Calculated properties

Within r²SCAN, Nb2VC3 (space group Immm) (remark: doubtful: it includes the strain energy of another functional's geometry) is found to have a mixing enthalpy with respect to Fm-3m NbC and Fm-3m VC of 47.75 meV per atom.